Compound  Space group  System  Theory  Average nearest-neighbour interatomic distance [Å]  Average of the 6 shortest interatomic distances from the Co site [Å]
FeCoB2  Imm2  on the lattice of FeRuB2  DFT (PBEsol)  1.924  2.109